Compound & System & Theory & Remark & Result \\
\hline
corundum (Al2O3) & interstitial Mo atom, charge +2, spin 1, about S6 symmetry, nucleus: Al with 6 O at 1.82 to 2.00 Å, 3.71 Å from the atom with the most spin, mean of 6 alike & HSE06 hybrid DFT & - & e²qQ/h of ²⁷Al -2.97 MHz; nuclear quadrupole coupling asymmetry η 0.77; local spin population from Voronoi analysis 0.002 electrons; s-orbital spin population in the atom's PAW sphere 0.001 electrons; site-projected net spin of p character (PAW sphere) 0.001 electrons \\
clean (110) surface of molybdenum & one impact of a neutral 25 eV Ne atom, normally incident, aimed 0.87 Å from a top-layer Mo atom and 0.84 Å from one 2.1 Å deep, substrate temperature 0 K, depths relative to the highest substrate atom, negative above it & r2SCAN molecular dynamics & one trajectory, not a mean & E_kin of the slab at 0.8 fs 0.00 eV; E_kin of the slab at 5 fs 0.00 eV; E_kin of the slab at 9.3 fs 0.00 eV; E_kin of the slab at 13.5 fs 0.01 eV; E_kin of the slab at 19.6 fs 2.00 eV; E_kin of the slab at 27 fs 7.16 eV \\
pyridine adsorbed on Si(111), with one OH on each top Si atom & molecular adsorption, coverage 0.87 nm⁻² & r2SCAN+rVV10 & an idealized termination & ΔE_vac on adsorption -0.51 eV \\
monoclinic ZrO2, space group P21/c, with Y on 6.25% and Mo on 3.12% of cation sites & σ = 0, single SQS configuration, Zr29Y2MoO64 & DFT-LDA & not checked against measurements & one third of the trace of the optical dielectric tensor 5.39 \\
amorphous In-Ga-O with In:Ga = 1:5 & O atom (bonded to 3 Ga at 1.83 to 1.95 Å), quenched, defect-free, sample ID 5 & HSE06 on r2SCAN geometries & such values missed their lab check; a learned potential made the glass & ¹⁷O quadrupolar coupling constant C_Q 5.02 MHz \\
O vacancy near the o-Hf0.5Zr0.5O2(100)/a-Al2O3 interface & 3.3 Å into orthorhombic Hf0.5Zr0.5O2 from interface 1, site bonded to 1 Hf + 2 Zr & HISS & one site in one model; a metastable level in HSE06; the same calculation in HSE06 missed its lab check & (0/-1) charge transition level above the VBM of orthorhombic Hf0.5Zr0.5O2 5.96 eV; (-1/-2) charge transition level above the VBM of orthorhombic Hf0.5Zr0.5O2 5.92 eV \\
polar orthorhombic HfO2 whose cation sites are 12.5% Gd and 6.25% Si, with 3.12% of the O sites vacant to compensate & unstressed, one Hf26Gd4Si2O62 SQS, +P to −P along the lowest unconstrained path located, 32 f.u. switched & DFT (PBEsol) & not checked against measurements; the polar phase is strongly distorted; the path passes a structure below both polar states & polarisation switching barrier 18.7 meV per formula unit \\
GaN & interstitial Mo atom, charge +3, spin 3/2, about Cs symmetry, nucleus: Ga with 4 N at 1.94 to 1.96 Å, 3.89 Å from the atom with the most spin & PBEsol on HSE06 geometries & - & ⁶⁹Ga quadrupole coupling constant 10.5 MHz; local spin population from Voronoi analysis 0.015 electrons \\